First-principles data

amorphous Ta36Ti54N10 (a-Ta36Ti54N10) (quenched from the melt) was studied in PBEsol (remark: a learned potential made the glass), where its characteristic distance from N to its nearest N neighbour equals 3.29 Å, its typical interatomic distance from nitrogen to the closest tantalum equals 2.12 Å, its typical interatomic distance from nitrogen to the closest titanium equals 2.02 Å, its characteristic distance from Ta to its nearest Ta neighbour equals 2.74 Å, its typical interatomic distance from tantalum to the closest titanium equals 2.72 Å and its characteristic distance from Ti to its nearest Ti neighbour equals 2.66 Å.

Within PBEsol, amorphous Ir45Ta30N25 (a-Ir45Ta30N25) (quenched from the melt) (remark: a learned potential made the glass) is found to have a characteristic distance from N to its nearest N neighbour of 2.61 Å, a typical interatomic distance from nitrogen to the closest tantalum of 2.03 Å, a typical interatomic distance from nitrogen to the closest iridium of 2.12 Å, a characteristic distance from Ta to its nearest Ta neighbour of 3.09 Å, a typical interatomic distance from tantalum to the closest iridium of 2.61 Å and a characteristic distance from Ir to its nearest Ir neighbour of 2.57 Å.

amorphous Ti60N15O25 (a-Ti60N15O25) (quenched from the melt) was studied in PBEsol (remark: a learned potential made the glass), where its characteristic distance from N to its nearest N neighbour equals 2.94 Å, its typical interatomic distance from nitrogen to the closest oxygen equals 2.79 Å, its typical interatomic distance from nitrogen to the closest titanium equals 1.99 Å, its characteristic distance from O to its nearest O neighbour equals 2.61 Å, its typical interatomic distance from oxygen to the closest titanium equals 1.98 Å and its characteristic distance from Ti to its nearest Ti neighbour equals 2.72 Å.

Within PBEsol, amorphous Ti30W45N25 (a-Ti30W45N25) (quenched from the melt) (remark: its elements have begun to separate, so it may depend on the cell's size; a learned potential made the glass) is found to have a characteristic distance from N to its nearest N neighbour of 2.74 Å, a typical interatomic distance from nitrogen to the closest titanium of 2.01 Å, a typical interatomic distance from nitrogen to the closest tungsten of 2.06 Å, a characteristic distance from Ti to its nearest Ti neighbour of 2.76 Å, a typical interatomic distance from titanium to the closest tungsten of 2.73 Å and a characteristic distance from W to its nearest W neighbour of 2.59 Å.

Within PBEsol, amorphous Ta45Al30N25 (a-Ta45Al30N25) (quenched from the melt) (remark: a learned potential made the glass) is found to have a characteristic distance from N to its nearest N neighbour of 2.79 Å, a typical interatomic distance from nitrogen to the closest aluminum of 2.07 Å, a typical interatomic distance from nitrogen to the closest tantalum of 2.07 Å, a characteristic distance from Al to its nearest Al neighbour of 2.64 Å, a typical interatomic distance from aluminum to the closest tantalum of 2.72 Å and a characteristic distance from Ta to its nearest Ta neighbour of 2.83 Å.

amorphous Ru36Si54N10 (a-Ru36Si54N10) (quenched from the melt) was studied in PBEsol (remark: a learned potential made the glass), where its characteristic distance from N to its nearest N neighbour equals 2.64 Å, its typical interatomic distance from nitrogen to the closest ruthenium equals 2.90 Å, its typical interatomic distance from nitrogen to the closest silicon equals 1.77 Å, its characteristic distance from Ru to its nearest Ru neighbour equals 2.82 Å, its typical interatomic distance from ruthenium to the closest silicon equals 2.34 Å and its characteristic distance from Si to its nearest Si neighbour equals 2.53 Å.

amorphous Ti45W30N25 (a-Ti45W30N25) (quenched from the melt) was studied in PBEsol (remark: its elements have begun to separate, so it may depend on the cell's size; a learned potential made the glass), where its characteristic distance from N to its nearest N neighbour equals 2.74 Å, its typical interatomic distance from nitrogen to the closest tungsten equals 2.14 Å, its typical interatomic distance from nitrogen to the closest titanium equals 2.00 Å, its characteristic distance from W to its nearest W neighbour equals 2.58 Å, its typical interatomic distance from tungsten to the closest titanium equals 2.70 Å and its characteristic distance from Ti to its nearest Ti neighbour equals 2.75 Å.